Computed values

## Y8P4TeSe3 [Imm2], at 2 GPa
SG4 results
DOS near EF (about ±0.4 eV): 0.348 states/eV per atom

## SnMo3S2Se6 [P-6m2]
rev-vdW-DF2 results
DOS near EF (about ±0.4 eV): 0.203 states/eV per atom

## Fe13CoIr2 [P4/mmm]
DFT-PBEsol results
DOS near EF (about ±0.4 eV): 0.881 states/eV per atom
spin polarization near EF: 8.58 %
Hill shear modulus: 96.91 GPa
E_Hill: 251.0 GPa
elastic stiffness c11: 293.6 GPa
elastic stiffness c12: 165.4 GPa

## URuB4 [Cmmm], +3% uniaxial strain along [001], other dimensions held
DFT-r2SCAN results
DOS near EF (about ±0.4 eV): 0.892 states/eV per atom
strain energy per atom: 11.90 meV per atom
σ (uniaxial, tension positive): 12.10 GPa